Formula & Symmetry & Functional & ΔE$_{mix}$ vs. F-43m ZnSe and F-43m ZnO [meV/atom] \\
\hline
Zn$_{4}$SeO$_{3}$ & P-43m & PBE & 132.6 \\